DFT results

At the r2SCAN+U+rVV10 level, CsCo2SbBr8 [R-3] shows an electron density of states mass of 13 m_e, an effective density of conduction states at 300 K of 1.2e+21 per cm³, a distance to the next conduction band of its spin of 0.17 eV, a hole mass of 7.0 m_e, a hole density of states mass of 11 m_e and an effective density of valence states at 300 K of 9.4e+20 per cm³.
At the r2SCAN level, NaBeCrS3 [Cmcm] shows a net moment of 0.0 μB/atom.
At the r2SCAN level, Fe2Co3Al [Cmmm] shows a nearest neighbours (Fe–Co) of 2.43 Å and a nearest neighbours (Co–Al) of 2.46 Å.
According to r2SCAN shifted to the HSE06 gap, Sr2BiCuO6 [C2/m] has a calculated onset above band gap of 0.53 eV, an onset of direct absorption at 10 per μm of 2.82 eV, a direct absorption at 589 nm of 0.00 per μm and an efficiency of an ideal solar cell 0.5 μm thick by direct absorption of 8.7 %.